Computed values

r2SCAN+rVV10 predicts that orthorhombic KBaI3 [Cmcm] has a c-axis hole effective mass of 1.3 mₑ, an effective hole mass parallel to a of 3.3 mₑ and a hole effective mass along b of 3.3 mₑ.